Ru substituting for Rh in RhBO3 (R-3c) (1 in 8) was studied in r²SCAN (remark: doubtful), where its substitution energy E_sub equals -0.01 eV. Ti replacing Hf (11-fold site) in Hf2Ge (P-62m) (1 out of 18) was studied in OFR2 (remark: doubtful: it includes the strain energy of another functional's geometry), where its substitution energy E_sub equals 0.39 eV. Sb replacing Pb in PbCdSn2Te4 (P2/m) (1 out of 4) was studied in rMS-RPBEl (remark: doubtful: it includes the strain energy of another functional's geometry), where its substitution energy E_sub equals 0.78 eV. Within mBEEF, C replacing O (site 1 of 3) in Ba5Co5O14 (P-3m1) (1 out of 14) (remark: doubtful: it includes the strain energy of another functional's geometry) is found to have a substitution energy E_sub of 6.42 eV. Pt replacing Ag in AgHg2AlTe4 (I-42m) (1 out of 4) was studied in LDA (remark: doubtful: it includes the strain energy of another functional's geometry), where its substitution energy E_sub equals 0.76 eV. Within PBEsol, Pb substituting for Al in Ti2Rh2CoCuAl2 (P-4m2) (1 in 8) is found to have a substitution energy E_sub of 2.23 eV. Fe replacing Ag in Ti2Ag (I4/mmm) (1 out of 9) was studied in r²SCAN, where its substitution energy E_sub equals 0.54 eV. Rb replacing Sr (site 2 of 3) in Sr3Mn2FeO9 (P3m1) (1 out of 9) was studied in optB88-vdW (remark: doubtful: it includes the strain energy of another functional's geometry), where its substitution energy E_sub equals 4.73 eV. P replacing N in Zr3InN (Cmcm) (1 out of 6) was studied in HSE06, where its substitution energy E_sub equals 1.22 eV. Within PBEsol, Pd replacing Ni (next to 12 Ni) in CrNi7 (Fm-3m) (1 out of 28) is found to have a substitution energy E_sub of 0.25 eV. Within r²SCAN, Zn replacing Nb in 1T-niobium diselenide (P-3m1) (1 out of 9) (remark: doubtful: it includes the strain energy of another functional's geometry) is found to have a substitution energy E_sub of 2.23 eV. Within SevenNet-l3i5 (machine-learned potential), Pd substituting for Au in A15 V3Au (Pm-3n) (1 in 8) is found to have a substitution energy E_sub of -0.47 eV. Within PBEsol, Cl substituting for O (3-fold site) in Mn5O8 (R-3m) (1 in 16) is found to have a substitution energy E_sub of 1.98 eV. Within HSE06, Ge replacing Si (site 4 of 4) in Co5Ni3Si4 (Pm) (1 out of 8) is found to have a substitution energy E_sub of 0.94 eV. O substituting for N in Y4N3 (Pm-3m) (1 in 24) was studied in BLYP (remark: doubtful: it includes the strain energy of another functional's geometry), where its substitution energy E_sub equals -2.58 eV. Hg substituting for In (site 1 of 4) in In4Al3PAs6 (R3m) (1 in 12) was studied in rMS-RPBEl (remark: doubtful: it includes the strain energy of another functional's geometry), where its substitution energy E_sub equals 1.15 eV.